First-principles data

Task: estimate the GLLB-SC result for ordered Ga<sub>0.5</sub>Al<sub>0.5</sub>N in Cm ((100) in-plane biaxial strain of +0.75%).
Answer: harmonic mean of the directional hole effective masses 0.604 m₀

Q: What does PET-OMat-S (machine-learned potential) give for Y2Fe2O5 in P42/m?
A: The elastic tensor component C<sub>11</sub> is 178.7 GPa, the elastic tensor component C<sub>12</sub> is 68.53 GPa, the elastic tensor component C<sub>13</sub> is 59.36 GPa, the elastic tensor component C<sub>33</sub> is 330.4 GPa and the elastic tensor component C<sub>44</sub> is -8.94 GPa.

Q: What does MACE-MPA-0 (machine-learned potential) give for Sb3Te3O in P63/m?
A: The arithmetic mean of the Voigt and Reuss shear moduli is 10.80 GPa, the VRH Young's modulus is 29.47 GPa, the elastic tensor component C<sub>11</sub> is 52.65 GPa, the elastic tensor component C<sub>12</sub> is 25.76 GPa, the elastic tensor component C<sub>13</sub> is 20.08 GPa and the elastic tensor component C<sub>33</sub> is 95.15 GPa.

Q: What does HSE12s give for Ta<sub>7</sub>Ir in Im-3m?
A: The DOS near E<sub>F</sub> (about ±0.2 eV) is 0.755 states/eV per atom.

Q: What does HSE give for a sheet of CdBr2 (-1% uniaxial strain in its plane, at right angles to a shortest lattice vector)?
A: The computed band gap is 4.3 eV.

Task: estimate the GGA-PBEsol result for MnFe<sub>2</sub>Al<sub>4</sub> in R-3m (5 GPa) (remark: doubtful).
Answer: DOS near E<sub>F</sub> (about ±0.4 eV) 0.436 states/eV per atom and maximum local spin moment 2.743 μB

Task: estimate the CHGNet 0.3.0 (machine-learned potential) result for indium vanadate-V ((100) in-plane biaxial strain of +1%).
Answer: E<sub>strain</sub> 1.207 meV/atom and mean in-plane normal stress in the tension-positive convention 1.618 GPa

Q: What does MACE-MPA-0 (machine-learned potential) give for Au<sub>5</sub>Cu<sub>3</sub> in P4/mmm?
A: The formation energy is 0.0 eV/atom.

Q: What does GGA-PBEsol give for La<sub>2</sub>NiCdO<sub>6</sub> in R3 (R3-type order, 43% pairs of dissimilar atoms)?
A: The electron effective mass m* is 1.39 m₀.

Task: estimate the r²SCAN result for MoW<sub>6</sub>Al in R-3m.
Answer: mean atomic volume 16 A^3/atom

Task: estimate the GGA-PBEsol result for Li<sub>2</sub>NbVSe<sub>4</sub> in P-6m2.
Answer: electron effective mass m* 1.00 m₀

Task: estimate the r²SCAN result for nickel indium sulfide in I-4.
Answer: net spin moment 0.3 μB/atom